First-principles data

1. orthorhombic Ag2SO4, (010)-oriented surface, 11.3 Å thick film: MACE-MPA-0 (machine-learned potential) surface formation energy 0.21 J/m²
2. wurtzite MgTe (P63mc), (10-10) surface, 11.9 Å film: PET-MAD-S 1.6 (machine-learned potential) surface formation energy 0.34 J/m²
3. tetragonal PtAu (#123), (101)-oriented surface, 3.7 Å thick film: PBE surface formation energy 1.58 J/m²
4. GaIn2PAs2 (I-4m2), (100) surface, 4.2 Å film: PET-OMat-S (machine-learned potential) surface formation energy 0.42 J/m²
5. monoclinic ordered BiSbS1.5Te1.5 (#8), (010)-oriented surface, 6.2 Å thick film: r2SCAN (remark: doubtful: it includes the strain energy of another functional's geometry) surface formation energy 0.29 J/m²
6. NaBi3 (P63/mmc), (0001) surface, 11.2 Å film: PBE+D3(BJ) (remark: doubtful: it includes the strain energy of another functional's geometry) surface formation energy 0.51 J/m²
7. tetragonal Mn2IrAu (#123), (110)-oriented surface, 4.0 Å thick film: PBE (remark: not the ground state; doubtful: it includes the strain energy of another functional's geometry) surface formation energy 1.90 J/m²
8. MgIn (P4/mmm), (110) surface, 11.6 Å film: PBE surface formation energy 0.54 J/m²
9. monoclinic TaAsP (#12), (100)-oriented surface, 8.0 Å thick film: MACE-MPA-0+D3(BJ) (machine-learned potential) surface formation energy 1.87 J/m²
10. orthorhombic FeB (#63), (001)-oriented surface, 8.9 Å thick film: PBEsol surface formation energy 3.45 J/m²
11. Ga3NAs2 (Imm2), (100) surface, 7.5 Å film: r2SCAN+D4 (remark: doubtful: it includes the strain energy of another functional's geometry) surface formation energy 0.77 J/m²
12. CuPt-ordered GaAlAs2 (R3m), (11-20) surface, 12.2 Å film: PBE surface formation energy 0.64 J/m²
13. PtCu3 (C2/m), (010) surface, 4.1 Å film: PBEsol surface formation energy 2.08 J/m²
14. monoclinic ordered FeGe0.5Si0.5 (#4), (001)-oriented surface, 9.2 Å thick film: PBE surface formation energy 1.79 J/m²
15. orthorhombic ordered PtGe0.5Si0.5 (#31), (100)-oriented surface, 7.3 Å thick film: rSCAN (remark: doubtful: it includes the strain energy of another functional's geometry) surface formation energy 1.37 J/m²
16. trigonal ordered Mg0.5Zn0.5S0.5Se0.5 (#156), (11-20)-oriented surface, 10.1 Å thick film: RPBE+D3 (remark: doubtful: it includes the strain energy of another functional's geometry) surface formation energy 0.46 J/m²